Computed values

a-SiO2 slab with 4.1 surface OH per nm², reaction O-H* + HfCl4 → O-HfCl3* + HCl at a full inhibitor layer of 2,2,6,6-tetramethyl-3,5-heptanedione (enol) (bound by Hthd + OH* → C11H19O2* + H2O; 1.4 per nm²), less one molecule per cell,, 1.45 nm² cell; rev-vdW-DF2//r²SCAN+rVV10 (remark: not checked against measurements; one patch of a glass that a learned potential made; the slab has a lower form); transition-state energy (relative to the separated reactants) -0.78 eV; activation barrier (from the adsorbed state) 0.42 eV; shift of the transition-state energy by the inhibitor (inhibited less uninhibited surface, each at its best site) -0.31 eV; reaction energy (from the separated reactants to the adsorbed products) -0.87 eV; reaction energy (from the separated reactants to the separated products) -0.53 eV
a-HfO2 slab with 6.7 surface OH per nm², reaction O-H* + HfCl4 → O-HfCl3* + HCl at a full inhibitor layer of aniline (bound by aniline + OH* → C6H6N* + H2O; 4.2 per nm²), less one molecule per cell,, 1.19 nm² cell; ωB97M-V//r²SCAN+rVV10 (remark: not checked against measurements; from a constrained structure, not a true saddle; one patch of a glass that a learned potential made; the top may be a constrained point on the way into the layer); transition-state energy (relative to the separated reactants) -0.63 eV; shift of the transition-state energy by the inhibitor (inhibited less uninhibited surface, each at its best site) 0.97 eV
NH2/NH-terminated amorphous Si3N4 (4.3 NH2/nm², 4.3 NH/nm²), reaction Ta(NtBu)(NMe2)3 → TaC10H27N4* (in which the surface's N-Si bond parts; Ta(NtBu)(NMe2)3 = (tert-butylimido)tris(dimethylamido)tantalum), 1.16 nm² cell; r²SCAN+rVV10 (remark: this method missed its lab check on barriers; its edge-sharing tetrahedra may be unusually reactive; one patch of a glass that a learned potential made; the slab has a lower form); transition-state energy (relative to the separated reactants) 0.09 eV
a-Al2O3 slab with 7.2 surface OH per nm², reaction Mo(MeCp)(CO)2(NO) → Mo(MeCp)(CO)(NO)* + CO (Mo(MeCp)(CO)2(NO) = dicarbonyl(methylcyclopentadienyl)(nitrosyl)molybdenum) at a full inhibitor layer of (dimethylamino)trimethylsilane (bound by SiMe3(NMe2) + H* → SiC3H9* + C2H7N; 2.7 per nm²), 1.11 nm² cell; HSE06-D3(BJ)//r²SCAN+rVV10 (remark: not checked against measurements; an unconfirmed saddle; one patch of a glass that a learned potential made; the slab has a lower form); transition-state energy (relative to the separated reactants) 1.93 eV; activation barrier (from the adsorbed state) 2.74 eV; shift of the transition-state energy by the inhibitor (inhibited less uninhibited surface, each at its best site) 1.81 eV
clean Ru(0001) surface, reaction HfCl4 → HfCl3* + Cl* at a full inhibitor layer of methanesulfonic acid (bound by MeSO3H → CH3SO3* + ½ H2; 5.7 per nm²), less one molecule per cell,, 1.57 nm² cell; rev-vdW-DF2//r²SCAN+rVV10 (remark: not checked against measurements; a lower path may exist; from a constrained structure, not a true saddle; includes a rearrangement of the surface; the inhibitors move aside, over an unknown barrier; the top may be a constrained point on the way into the layer); transition-state energy (relative to the separated reactants) -0.19 eV; shift of the transition-state energy by the inhibitor (inhibited less uninhibited surface, each at its best site) 2.14 eV
clean W(110) surface, reaction MoCl5 → MoCl4* + Cl* at a full inhibitor layer of benzotriazole (bound by benzotriazole → C6H5N3*; 2.0 per nm²), 1.48 nm² cell; rev-vdW-DF2//r²SCAN+rVV10 (remark: not checked against measurements; an unconfirmed saddle; the inhibitors move aside, over an unknown barrier); transition-state energy (relative to the separated reactants) -4.34 eV; shift of the transition-state energy by the inhibitor (inhibited less uninhibited surface, each at its best site) 1.80 eV